## PbTiO3 in P21/m, neutral O vacancy (2-fold site), 30-atom cell
TPSSh results
calculated gap between filled and empty levels: 1.878 eV

## paraelectric BaAl2O4, As replacing O (AsO) (5-fold site), As doping level: 12.5%
r2SCAN0 results
calculated gap between filled and empty levels: 2.319 eV
net spin moment of the cell: 1 μB
largest spin moment on one atom: 0.467 μB